formula; space group; system; functional; remark; result
amorphous InGaZnO4 generated with a cooling rate of 270 K/ps; -; "O atom (neighbours Ga at 1.83 Å (which has 4 O), Ga at 1.85 Å (4 O), In at 2.30 Å (3 O); 2.96 Å from the defect) at an O vacancy holding one H (charge -1; as H on metal; the missing O was bonded to 2 In and 1 Zn; nearest metals In at 1.9 Å, In at 2.0 Å, In at 2.6 Å, Ga at 3.2 Å and Ga at 3.3 Å)"; r2SCAN ΔSCF; "not checked against measurements; a learned potential made the glass; metals trap two of the electrons, and in HSE06 such forms are almost never as stable as charge +1; includes a lasting rearrangement of the glass; without the cell's charged background, about 0.2 eV higher per unit of positive charge"; oxygen 1s core-level binding energy minus its mean value in the film without defects 0.28 eV
a single Au adatom on two layers of pseudomorphic Au on Ru(0001); -; -; transition-state theory on PBEsol; "not checked against measurements; the adatom is metastable, as it's lower once it enters or rearranges the surface; the added element's arrangement is assumed; the prefactor is assumed, and may be tenfold off; only a scale, as the barrier is under 3 kT"; "hopping rate per path in the easiest direction at 25 °C 6.8e+11 s⁻¹; hopping rate per path in the easiest direction at 100 °C 1.3e+12 s⁻¹; hopping rate per path in the easiest direction at 250 °C 3.1e+12 s⁻¹; hopping rate per path in the easiest direction at 400 °C 5.3e+12 s⁻¹"
hydroxylated α-Al2O3(0001) surface (15.3 bridging OH nm⁻²); -; reaction O-H* + CoCp2 → O-Co(C5H5)* + CpH (first ligand exchange), 1.37 nm² surface cell; r2SCAN+rVV10; "this method missed its lab check on barriers; a higher saddle may lie on the way; a lower path may exist; a spin crossing wasn't calculated; includes a rearrangement after desorption; its electronic state is in doubt; the path was followed in a higher electronic state"; E_a,overall incl. desorption (largest energy increase from any state to a later one) 2.43 eV
the reaction Hf(N(CH3)2)2(NH2)* → Hf(HN(CH3)2)(N(CH3)2)(NH)* on Hf/N-terminated HfN(100); -; -; r2SCAN+rVV10//rev-vdW-DF2; "this method puts whole depositions too far uphill; the program warned about an electronic state"; reaction energy relative to isolated adsorbed species, without coadsorbate interactions 0.53 eV
low quartz (silicon dioxide); -; Ge at the Si position complexed with the O vacancy (Ge_{Si}–V_{O}), charge -1, spin 1/2, about C1 symmetry, nucleus: Ge with 3 O at 1.84 to 1.87 Å and 1 Si at 2.62 Å, part of the defect and with the most spin; HSE; a lower, rearranged state exists; "⁷³Ge NQCC (eQV_zz/h) 54.6 MHz; asymmetry of the EFG tensor 0.67; atomic spin population (Voronoi partitioning) 0.343 electrons; s-orbital spin population in the atom's PAW sphere 0.137 electrons; local p-channel spin population (PAW-sphere projection) 0.075 electrons; integrated d spin density inside the atomic PAW sphere 0.013 electrons"
O2 adsorbed on Si0.5Ge0.5(100) with OH on the Si and H on the Ge of each dimer, on alternate sides of the row; -; non-dissociative adsorption, θ = 0.82 nm⁻²; r2SCAN+rVV10; "the gap nearly closes, so it's sensitive to the cell and method; one random arrangement of the alloy; at best metastable, as a reacted form is lower in r2SCAN+rVV10; a bond of the surface opens"; "shortest O(adsorbate)-Si(surface) bond length 1.69 angstrom; largest change in O-O bond length on adsorption 0.301 angstrom"
Ta2Se; P4/nmm; r2SCAN structure; r2SCAN+SOC; without dispersion, so weakly bound layers or chains may lie too far apart; "a-axis ρ₀λ figure of merit in the constant-mean-free-path approximation 21.9 ×10⁻¹⁶ Ω m²; product of bulk resistivity and electron mean free path for current along c, with constant mean free path 52.1 ×10⁻¹⁶ Ω m²; product of bulk resistivity and electron mean free path ρ_0λ (constant λ, conductivity averaged over directions) 27.1 ×10⁻¹⁶ Ω m²"
beta-trisilicon tetranitride; -; C at the Si position complexed with Ge at the Si position (C_{Si}–Ge_{Si}), net charge -2 e; r²SCAN; such values missed their lab check; "Si 2p E_B(defective) − E_B(pristine) in the initial-state picture for an atom 2.8 Å from the defect centre -0.81 eV; N 1s E_B(defective) − E_B(pristine) in the initial-state picture for an atom 2.9 Å from the defect centre -0.71 eV; Si 2p E_B(defective) − E_B(pristine) in the initial-state picture for an atom 3.0 Å from the defect centre -2.02 eV; N 1s E_B(defective) − E_B(pristine) in the initial-state picture for an atom 3.0 Å from the defect centre -0.70 eV; nitrogen 1s initial-state core-level shift (CLS) in binding energy with respect to the pristine crystal, for the one atom with the lower value among 2 inequivalent types 3.3 Å from the center of the defect -1.30 eV; initial-state ΔE_B(N 1s) w.r.t. perfect crystal (one atom at r = 3.3 Å from defect center, higher-valued of 2 site types at this r) -0.81 eV"
lone Ti atom on free-standing graphene with a divacancy edge-decorated by one H per rim atom (4 rim atoms); -; in its adsorbed configuration; r2SCAN+rVV10; this method missed its lab check; perpendicular distance from the mid-plane of the sheet 0.61 angstrom
SiBrCl2* → SiCl2* + Br* on the Si-terminated tetragonal MoSi2(112) surface; -; -; RPBE//rev-vdW-DF2; -; E_a from the adsorbed reactant 0.54 eV
Ag at the Σ13 (431)[-111] symmetric tilt grain boundary in bcc Mo; -; one solute atom per 1.01 nm²; r²SCAN; not checked against measurements; E(solute at its as-cleaved free-surface site) − E(solute on a substitutional site in bulk Mo) -1.71 eV
OH-terminated amorphous Ta2O5 (4.7 OH nm⁻²); -; reaction O-H* + MoOF4 → O-MoF4(OH)*, supercell area 1.27 nm², p_gas = 10 Pa; transition-state theory on rev-vdW-DF2//r2SCAN+rVV10; "this method missed its lab check on sticking probabilities; a lower path may exist; a proton moves first, over the path's highest saddle; includes a surface proton's move; one patch of a glass that a learned potential made; other bonds change too; the product can fall back, so it assumes a further step that takes 1 s; the slab has a lower form"; "common logarithm of the net per-site reaction rate in s⁻¹ at 150 °C, competition from other reactions ignored -0.9; common logarithm of the net per-site reaction rate in s⁻¹ at 250 °C, competition from other reactions ignored -0.8; common logarithm of the net per-site reaction rate in s⁻¹ at 350 °C, competition from other reactions ignored -2.6; common logarithm of the net per-site reaction rate in s⁻¹ at 450 °C, competition from other reactions ignored -4.1"
hafnium metal (Hf); P63/mmc; bound vacancy–nitrogen pair, N adjacent to 5 Hf; r2SCAN+rVV10 on rescaled r2SCAN geometries; "not checked against measurements; a site further from the vacancy may bind it more"; "interstitial N–vacancy binding energy without zero-point correction (positive = attractive) -0.52 eV; N–vacancy binding energy (relative to interstitial N, positive for attraction, with r2SCAN ZPE correction) -0.51 eV"
4H-SiC (0001) surface with the remaining sites H-covered; -; "reaction SiH3* → SiH2* + H* (decomposition of an adsorbed fragment; the group's H moves to a surface Si atom that is two bonds from its site) at two neighbouring top atoms (Si-SiH3 and bare Si), 0.98 nm² surface cell"; transition-state theory on RPBE//r2SCAN+rVV10; r2SCAN+rVV10 missed its lab check on barriers; "log10(k/s⁻¹) at 1100 °C 11.4; log10(k/s⁻¹) at 1350 °C 11.7; log10(k/s⁻¹) at 1600 °C 11.8"
amorphous In-Ga-Zn-O (In:Ga:Zn = 2:1:1); -; "O atom (bonded to 1 In and 2 Zn; 3.00 Å from the defect) at interstitial H (charge -1; as a hydroxyl; nearest metals Ga at 2.3 Å, Ga at 2.4 Å, Zn at 2.6 Å, Zn at 2.6 Å and Zn at 2.6 Å)"; r²SCAN; "not checked against measurements; a learned potential made the glass; it may ionize in a larger cell; metals trap two of the electrons, and in HSE06 such forms are almost never as stable as charge +1; without the cell's charged background, about 0.2 eV higher per unit of positive charge; with the core hole its sign may differ"; "initial-state chemical shift of the O 1s binding energy from its mean in the defect-free film -0.54 eV; initial-state O 1s core-level shift (CLS) from the same atom's binding energy in the pristine structure 0.26 eV"
interstitial H in a stack of orthorhombic Hf0.5Zr0.5O2 between TiN(111) electrodes; -; distance to the outermost electrode plane 1.8 Å, interface 2, sheet density 6.3×10¹³ cm⁻²; HSE; "one site in one model; run without spin"; "electron transfer to the electrode from the defect (QTAIM/Bader), number of electrons -0.13; Q_Bader(H) -0.67 e"
gas-phase dissociative electron attachment e⁻ + TiCpBr → TiCp⁻ + Br; -; -; r2SCAN-D4//ωB97X-D3(BJ); "not checked against measurements; a ground state's spin is unsure; an electronic state is unsure"; reaction threshold energy from thermochemistry at 0 K 4.54 eV
gas-phase reaction Hf(NMe2)3(Me-amd) → Hf(NMe2)3 + Me-amd; -; Me-amd: N,N'-dimethylacetamidinato; CCSD(T)//PBE0-D3(BJ); "not checked against measurements; the program warned about an electronic state"; reaction enthalpy for bond cleavage at 298 K 495.8 kJ/mol
elementary step Ti(NH)Br2* + H* → Ti(NH)Br* + HBr* on N/Ti-terminated TiN(100); -; -; harmonic transition-state theory on rev-vdW-DF2; "this method missed its lab check on barriers; freeing the products takes more than this barrier; only an estimate, as no saddle converged; a reactant or product has no intact minimum"; "log10(k_f/s⁻¹) at 200 °C, per site at unit coverages -11.2; log10(k_f/s⁻¹) at 300 °C, per site at unit coverages -7.0; log10(k_f/s⁻¹) at 400 °C, per site at unit coverages -3.9"
hydrogen-covered silicon (110); -; band of the bend of SiH bonded to Ge and two Si (2 modes per cell) at the reacting site after the step H* + H* → H2(g) (at two bonded surface atoms (Ge-H and Ge-H)), cell area 1.3 nm²; rev-vdW-DF2; the product may have lower forms; intensity-weighted band center in the harmonic approximation 596 cm^-1
the reaction HCOO* → CO2* + H* on Rh(111) precovered with 11.9 F per nm²; -; 1.01 nm² cell; r2SCAN+rVV10//rev-vdW-DF2; "the same calculation in rev-vdW-DF2 missed its lab check on clean surfaces' barriers; the barrier may be too high, as the path starts above the reactants' lowest state; the saddle is mainly another motion than the bond's breaking; the slab's lower magnetic state isn't used"; "E_a from the adsorbed reactant 1.27 eV; reverse E_a relative to isolated adsorbed products 1.65 eV"
Zn(C2H4N4)(H2O)5²⁺ (aq); -; "octahedral, singlet, ligand bound by 1 ring N, protonated at ring N; ligand, in any protonation state: 3-amino-1,2,4-triazole"; B3LYP-D4/C-PCM with 12 explicit outer waters; -; "average Zn–N(ring) bond length 2.089 angstrom; mean Zn–O(water) bond distance 2.162 angstrom; number of H-bonds donated by the solute to the outer waters 10; number of hydrogen bonds accepted from outer-sphere water molecules 1"
inward diffusion of N at the Ir(100) surface; -; 1.7 N atoms/nm², from its most stable site on the surface to that up to 2.15 Å deep; rev-vdW-DF2 + harmonic transition-state theory; "the real surface reconstructs, unlike this one; rough, as the saddle is mainly a motion of other atoms"; "log₁₀(k/s⁻¹) at 200 °C -14.6; log₁₀(k/s⁻¹) at 300 °C -9.9; log₁₀(k/s⁻¹) at 400 °C -6.6"
surface-bound Mo(PF3)2 on silicon-terminated Mo3Si(110); -; -; rev-vdW-DF2; -; "net adsorbate charge (Bader partitioning of the electron density) -0.09 e; work function change upon adsorption at one adsorbate per 1.35 nm² 0.49 eV; highest harmonic wavenumber of the adsorbate 825 cm^-1"